Compound, Symmetry, Method, Remark, Result
dibarium silicide (Ba₂Si), Pnma, DFT-r2SCAN, -, C44 10.3 GPa; C55 14.1 GPa; C66 18.4 GPa
MgAl₂VO₆, P1, r2SCAN+U, -, C24 31.2 GPa; C25 -7.0 GPa; C26 -2.6 GPa; C34 12.2 GPa; C35 -2.6 GPa; C36 -1.1 GPa
Sr2Ag2AsP, P-6m2, DFT-r2SCAN, -, C11 136 GPa; C12 48.5 GPa; C13 26.7 GPa; C33 77.1 GPa; C44 31.4 GPa
C₃H₄AgN₃, Pna2₁, r2SCAN+rVV10, -, C11 71.5 GPa; C12 49.1 GPa; C13 15.4 GPa; C22 91.0 GPa; C23 16.7 GPa; C33 25.8 GPa
HfTaP, Pnma, DFT-r2SCAN, -, C44 139 GPa; C55 87.5 GPa; C66 148 GPa
MnGa, I4/mmm, DFT-r2SCAN, -, C11 145 GPa; C12 25.9 GPa; C13 52.0 GPa; C33 143 GPa; C44 42.4 GPa; C66 37.9 GPa
TiPdAg2, P4mm, DFT-r2SCAN, -, C11 190 GPa; C12 66.7 GPa; C13 108 GPa; C33 150 GPa; C44 58.0 GPa; C66 20.6 GPa
Mg3Zr13, Amm2, DFT-r2SCAN, -, C44 39.3 GPa; C55 25.0 GPa; C66 30.2 GPa
CuIn₂Se₂S₂, C2, r2SCAN+rVV10, -, C11 63.9 GPa; C12 33.4 GPa; C13 26.8 GPa; C22 50.4 GPa; C23 32.4 GPa; C33 53.4 GPa
EuRhIn₂, Cmcm, DFT-r2SCAN, -, C44 36.6 GPa; C55 61.3 GPa; C66 22.5 GPa
TaPd₂, Immm, DFT-r2SCAN, -, C44 125 GPa; C55 62.7 GPa; C66 125 GPa
Pd₅Zn₄In, P4/mmm, DFT-r2SCAN, elastically unstable, C11 158 GPa; C12 166 GPa; C13 136 GPa; C33 195 GPa; C44 74.5 GPa; C66 75.0 GPa
Sc₂PtZn, P4/mmm, DFT-r2SCAN, -, C11 156 GPa; C12 94.1 GPa; C13 82.5 GPa; C33 145 GPa; C44 64.4 GPa; C66 69.7 GPa
Cs3BAs2, C2/c, r2SCAN+rVV10, -, C44 8.3 GPa; C55 7.9 GPa; C66 6.7 GPa; C15 -3.0 GPa; C25 1.8 GPa; C35 0.8 GPa
C16H20N10O8Zn, P-1, r2SCAN+rVV10, -, C44 7.9 GPa; C55 2.4 GPa; C66 4.5 GPa; C14 0.1 GPa; C15 0.6 GPa; C16 -1.5 GPa
C₁₃H₂₁ClO₄, P1̄, r2SCAN+rVV10, -, C45 -0.9 GPa; C46 2.2 GPa; C56 1.3 GPa
Gd₃ONSe₂, C2/m, DFT-r2SCAN, -, C11 142 GPa; C12 44.1 GPa; C13 38.6 GPa; C22 158 GPa; C23 59.5 GPa; C33 133 GPa
AgSc(CO3)2, C2/c, DFT-r2SCAN, -, C11 175 GPa; C12 102 GPa; C13 62.7 GPa; C22 85.9 GPa; C23 42.4 GPa; C33 185 GPa
Sc₅AsSe₄, Immm, DFT-r2SCAN, -, C44 32.3 GPa; C55 86.5 GPa; C66 32.7 GPa
La₂NiAg, P2₁/m, DFT-r2SCAN, -, C44 10.4 GPa; C55 8.5 GPa; C66 15.7 GPa; C15 4.9 GPa; C25 3.5 GPa; C35 -0.9 GPa
Ca₂PtCu₃Ga₄, P4̄m2, DFT-r2SCAN, -, C11 119 GPa; C12 53.8 GPa; C13 74.2 GPa; C33 138 GPa; C44 40.8 GPa; C66 29.1 GPa
La₄CSe₂S, P2/m, r2SCAN+rVV10, -, C44 63.9 GPa; C55 61.7 GPa; C66 47.9 GPa; C15 -22.1 GPa; C25 23.4 GPa; C35 -0.2 GPa
Y₂Pd₉Sn, P4/mmm, DFT-r2SCAN, -, C11 204 GPa; C12 113 GPa; C13 120 GPa; C33 201 GPa; C44 75.0 GPa; C66 65.6 GPa
Hf₃Zr₆N, Cmc2₁, DFT-r2SCAN, -, C44 57.8 GPa; C55 59.1 GPa; C66 55.7 GPa